Q: What does rev-vdW-DF2 give for Nb(CH₃NCH₂)* on Si-terminated NbSi₂(10-12)?
A: The Bader charge on the adsorbate (net) is 0.09 e, the Δφ on adsorption at 1.53 nm² per adsorbate is -0.55 eV and the highest adsorbate normal-mode frequency (harmonic approximation) is 2989 cm-1.

Q: What does optB88-vdW//r2SCAN+rVV10 give for an inhibitor layer of (dimethylamino)trimethylsilane (bound by SiMe3(NMe2) → SiC5H14N* + H*) on pristine Si–Co–Si trilayer-terminated CoSi₂(111) (1.10 nm² supercell) (remark: r2SCAN+rVV10 missed its lab check on layers' densities and losses)?
A: The coverage at saturation, defined by site exhaustion or by further molecules gaining over 0.6 eV less than the first is 2.7 molecules per nm².

Q: What does HSE06 give for a complex of substitutional zinc and substitutional zinc in Si (silicon) (charge 0, spin 1, about D3d symmetry, nucleus: Zn with 3 Si at 2.38 Å and 1 Zn at 2.80 Å, part of the defect, 2.38 Å from the atom with the most spin, mean of 2 alike) (remark: the ground state is unsure; probably depends on the cell's size)?
A: The ⁶⁷Zn quadrupolar coupling constant CQ is 52.8 MHz, the nuclear quadrupole coupling asymmetry η is 0.00, the atomic spin population (Voronoi partitioning) is 0.110 electrons, the l = 0 projected spin population in the atom's PAW sphere is -0.005 electrons, the p-orbital spin population in the atom's PAW sphere is 0.064 electrons and the d-orbital spin population in the atom's PAW sphere is 0.011 electrons.

Q: What does CCSD(T)//PBE0-D3(BJ) give for the gas-phase reaction GeH3(iBu) → GeH2 + isobutane (remark: not checked against measurements)?
A: The enthalpy of reaction at 298 K is 132.4 kJ/mol.

Task: estimate the RPBE result for platinum incorporated on the tantalum sublattice in TaSi₂ (tantalum disilicide) (space group P6₂22) (remark: not checked against measurements).
Answer: formation energy above that of the most favorable Pt site, at the Ta-rich extreme where the formation energy of a native defect falls to zero 3.33 eV, formation energy above that of the most favorable Pt site, at the Si-rich extreme where the formation energy of a native defect falls to zero 0.00 eV and E_f − E_f,min for Pt sites at mid-range chemical potentials 0.52 eV

Task: estimate the harmonic transition-state theory on rev-vdW-DF2 result for the reaction Ni(EtCp)* → Ni* + (EtCp)* on Ni/Si-terminated NiSi(111) (remark: this method missed its lab check on barriers; the saddle has no imaginary mode on a rigid slab; DFT didn't follow the whole path).
Answer: lg(k_fwd/s⁻¹) at 200 °C 2.4, lg(k_fwd/s⁻¹) at 300 °C 4.2, lg(k_fwd/s⁻¹) at 400 °C 5.4 and 300 °C reverse rate constant per site at unit coverages, log10(k/s⁻¹) 2.6

Task: estimate the DD-PBE0 on HSE06 geometries result for interstitial O next to interstitial O in HfZrO4 (space group Pc) (polar orthorhombic phase, Hf and Zr in alternate (001) planes, charge +1, spin 1/2, about C1 symmetry, nucleus: O with 1 O at 1.32 Å, 1 Zr at 2.18 Å and 1 Hf at 2.19 Å, part of the defect and with the most spin) (remark: this charge is never the stable one; the sign means little, as η is near 1).
Answer: nuclear quadrupole coupling constant of ¹⁷O 12.8 MHz

Q: What does r2SCAN+rVV10 give for layered hexagonal (held flat) GaN with Ca on 16.7% of the cation sites and Si on 16.7% of the cation sites (stress-free, one quasi-random Ga32Ca8Si8N48 cell)?
A: The mean Bader charge on Ga atoms is 1.66 e, the mean Bader charge on Ca atoms is 1.44 e, the mean Bader charge on Si atoms is 3.10 e and the mean Bader charge on N atoms is -1.86 e.

Task: estimate the rev-vdW-DF2 result for dissociation of adsorbed CH₃C(CH₂)CH₃ into adsorbed CH₃C(CH)CH₃ and an adsorbed H atom on Al-terminated γ-TiAl(110) (remark: this method missed its lab check).
Answer: activation energy from the adsorbed reactant 0.77 eV and TS energy vs. gas-phase reactant 0.25 eV

Q: What does r²SCAN give for O-site N in amorphous In-Ga mixed oxide ([In]:[Ga] = 3:1) (O site with d(O–Ga) = 1.82 Å and d(O–In) = 2.23, 2.24 Å in the defect-free cell) (remark: a learned potential made the glass; not checked against measurements, and a related check on crystals missed; one site in one model)?
A: The ε(+/−) − Ev is 0.90 eV.

Task: estimate the harmonic transition-state theory on RPBE//rev-vdW-DF2 result for side-chain bond scission in cyclo[C(CH(CH₂)₂)CCHC(CH₃)(O)CCH]* to form cyclo[C(CH(CH)(CH₂))CCHC(CH₃)(O)CCH]* and H* on Ru(10-15).
Answer: lg(k_fwd/s⁻¹) at 200 °C 8.9, lg(k_fwd/s⁻¹) at 300 °C 9.6, lg(k_fwd/s⁻¹) at 400 °C 10.1 and 300 °C reverse rate constant per site at unit coverages, log10(k/s⁻¹) 5.5

Task: estimate the B2GP-PLYP-D3(BJ)//ωB97X-D3(BJ) result for the gas-phase dissociation CuCl(NMe3) → Cu(NMe3) + Cl (remark: not checked against measurements).
Answer: bond dissociation energy at 0 K 5.03 eV

Q: What does r2SCAN ΔSCF on r2SCAN+rVV10 geometries give for a C atom (bonded to 2 H, C and B; one of 3 alike) of gaseous triethylborane (BEt3) (free gas-phase molecule)?
A: The vacuum-referenced C 1s core-level binding energy calibrated against one experimental peak is 289.77 eV, the shift in C 1s core ionisation energy relative to carbon attached to 4 H in CH₄ gas is -1.07 eV, the initial-state component of the C 1s binding energy shift with respect to C coordinated by 4 H atoms in gaseous CH₄ is -0.18 eV and the final-state term of ΔBE(C 1s) vs. gas-phase CH₄ (reference C bonded to 4 H) is -0.89 eV.

Task: estimate the r²SCAN result for an In atom (bonded to 5 O; to 6 O without the defect; 3.66 Å from the defect) at an O vacancy (charge +2; the missing O was bonded to 1 Ga and 3 Zn; nearest metals Zn at 2.2 Å, Zn at 2.4 Å, Ga at 2.7 Å, Zn at 2.9 Å and In at 3.5 Å) in amorphous In-Ga-Zn oxide (In:Ga:Zn = 1:2:1) (remark: such values missed their lab check, which had only other elements; a learned potential made the glass; the sign means little, as η is near 1).
Answer: ¹¹⁵In C_Q -154 MHz and asymmetry parameter of the nuclear quadrupole interaction 0.95

Task: estimate the transition-state theory on rev-vdW-DF2//r2SCAN+rVV10 (no better than guessing on published processes) result for the initial uptake of tricarbonyl(trimethylenemethane)ruthenium after the inhibitor trichloro(propyl)silane (100 Pa; a full layer wherever it stays) on uncovered TiN(100) vs. amorphous Si₃N₄ functionalized with NH₂ at 4.3/nm² and NH at 4.3/nm² (gas-phase precursor at a pressure of 10 Pa) (remark: this method missed its lab check on sticking probabilities; first steps on ideal surfaces, not a film's selectivity; one patch of a glass that a learned potential made; the slab has a lower form; this approach missed its lab check on selectivity; uptake on Si3N4 is rough; uptake on TiN(100) is rough).
Answer: log₁₀ of the uptake selectivity ratio, TiN(100) over Si₃N₄, at 150 °C 14.7

Q: What does PBE0-D3(BJ)//ωB97X-D3(BJ) give for the reaction B(SiH₃)₃(g) + e⁻ → B(SiH₃)₂⁺(g) + SiH₃⁻(g) + e⁻ (remark: not checked against measurements)?
A: The thermodynamic threshold energy at 0 K is 9.45 eV.